Formula	Space group	Case	Method	Lowest zone-center optical phonon frequency (negative if imaginary) [cm⁻¹]
SrPbMgO2ICl	Cm	on the lattice of SrPbCdO2ICl	MACE-MPA-0 (machine-learned potential)	35.34
TiPtS3Te	P3m1	-	HSE06+D3(BJ)	43.71
SrYCd4	I-4m2	-	hybrid DFT (HSE06)	34.09
InGaNSb	R3m	-	DFT (r2SCAN)	10.10